Simulation summary

indium aluminum chromium fluoride (InAlCrF6) [C2] | r²SCAN+U | G: 12.4 GPa | Young's modulus of elasticity: 33.3 GPa | transverse contraction ratio: 0.34 | density: 3.54 g/cm^3 | B: 31.7 GPa | universal anisotropic index: 0.97
La6RuIr2Pd [R3] | r2SCAN meta-GGA | mean Bader effective charge QB of La: 1.18 e | mean Bader effective charge QB of Ru: -1.74 e | mean Bader effective charge QB of Ir: -1.94 e | mean Bader effective charge QB of Pd: -1.46 e
lanthanum bismuth selenide (La6Bi5Se) [C2/m] | r²SCAN+rVV10 | centroid of the occupied Bi 6p PDOS (EF = 0): -2.19 eV | 4p orbital population per Se atom (occupied states): 4.6 | centroid of the occupied Se 4p PDOS (EF = 0): -4.03 eV
N2O2S3 [C2/c] | r²SCAN+rVV10 shifted to the HSE06 gap | calculated onset energy in excess of the band gap Eg: 0.16 eV | direct-transition absorption onset at α = 10 × 10⁴ cm⁻¹: 2.34 eV | direct-transition absorption coefficient α(589 nm): 0.00 per μm | maximum theoretical PV efficiency for a 0.5-micrometer-thick absorber (direct absorption only): 15.1 %
C27H24FeN2 [P1] | r²SCAN+rVV10 | mean Bader effective charge QB of N: -1.28 e | mean Bader effective charge QB of H: 0.06 e | mean Bader effective charge QB of Fe: 0.83 e | mean Bader effective charge QB of C: 0.01 e
Sc-Hf-Co compound Sc3Hf2Co2 [C2/m] | r2SCAN meta-GGA | mean Bader effective charge QB of Sc: 1.31 e | mean Bader effective charge QB of Hf: 0.24 e | mean Bader effective charge QB of Co: -2.21 e
Ir-Au-Sn compound IrAu2Sn6 [Immm] | r2SCAN meta-GGA | ρλ along the worst axis: 15.6 ×10⁻¹⁶ Ω m²
Ca-La-Sn compound Ca2La3Sn3 [P63/mcm] | r2SCAN meta-GGA | elastic constant C11: 99.7 GPa | elastic constant C12: 33.1 GPa | elastic constant C13: 15.7 GPa | elastic constant C33: 80.0 GPa | elastic constant C44: 25.6 GPa
Mo3Cr5 [Cmmm] | r2SCAN meta-GGA | magnetization: 0.042 T | degree of spin polarisation at the Fermi energy: -4 %
CsH2NO3S [P21/c] | r2SCAN meta-GGA | ΔHf: -1.2 eV atom⁻¹
bismuth cobalt oxide (Bi2CoO6) [P42/mnm] | r²SCAN+U | mean atomic volume: 13 Å³/atom
Sr5Ca2Zn [Pbam] | r2SCAN meta-GGA | volume scaling exponent of the magnetic moment: -0.20 | B: 14.5 GPa
cesium osmium fluoride (Cs2OsF6) [I4/mmm] | r2SCAN meta-GGA | 5p orbital population per Cs atom (occupied states): 6.0 | occupied Cs 5p band centre relative to the VBM: -8.15 eV | 5d orbital population per Os atom (occupied states): 5.4 | occupied Os 5d band centre relative to the VBM: -4.04 eV | 2p orbital population per F atom (occupied states): 5.6 | occupied F 2p band centre relative to the VBM: -5.57 eV
LaCoNiP2 [I-4m2] | r2SCAN meta-GGA | absorptive part of the interband relative permittivity at 3 eV: 9.8 | absorptive part of the interband relative permittivity at 5 eV: 9.3
Ti5TaRu4 [P4/mmm] | r2SCAN meta-GGA | absorptive part of the interband relative permittivity at 3 eV: 26 | absorptive part of the interband relative permittivity at 5 eV: 13
sodium lithium ruthenium oxide (Na3LiRuO5) [P-1] | r2SCAN meta-GGA | average electron effective mass: 10.00 m0
gadolinium scandium sulfide (GdScS3) [Pnma] | r2SCAN meta-GGA | average QTAIM atomic volume of Gd: 16.8 Å3 | average QTAIM atomic volume of Sc: 9.8 Å3 | average QTAIM atomic volume of S: 27.1 Å3
Sr2PdRhN2 [Pmmm] | r2SCAN meta-GGA | orbital-resolved DOS at EF for Sr 4d (eV⁻¹ per Sr atom): 0.15 | orbital-resolved DOS at EF for Pd 4d (eV⁻¹ per Pd atom): 0.49 | orbital-resolved DOS at EF for Rh 4d (eV⁻¹ per Rh atom): 0.48 | orbital-resolved DOS at EF for N 2p (eV⁻¹ per N atom): 0.39
ordered Zr0.5Ti0.5O2 [P21/c] | r2SCAN meta-GGA | elastic constant C46: -45.2 GPa
IrAu4Zn5 [P4/mmm] | r2SCAN meta-GGA | nearest-neighbour bond length d(Ir–Zn): 2.60 Å | nearest-neighbour bond length d(Au–Zn): 2.72 Å
Ti-Ta-Nb-W compound TiTaNbW [F-43m] | r2SCAN meta-GGA | absolute value of the spin moment μS at the Ti site (SOC included): 0.69 μ_B
RhAl7 [Fm-3m] | r2SCAN meta-GGA | ΔHf: -0.3 eV atom⁻¹
W-Cr compound W4Cr3 [P6/mmm] | r2SCAN meta-GGA | main component Vzz of the EFG tensor at Cr: -3.09 ×10²¹ V/m² | EFG asymmetry parameter η at the Cr site: 0.79 | modulus of the chromium nuclear quadrupole coupling e²Qq/h: 11.2 MHz | highest NQR transition frequency for Cr: 6.17 MHz
ordered Ba0.25Sr0.75Cl2 [Pm-3m] | r²SCAN+rVV10 shifted to the HSE06 gap | long-wavelength index of refraction: 1.70 | high-frequency dielectric constant ε∞: 2.88 | n(589 nm): 1.72 | Abbe value: 49 | direct-transition absorption onset at α = 1 × 10⁴ cm⁻¹: 6.95 eV | calculated onset energy in excess of the band gap Eg: 0.36 eV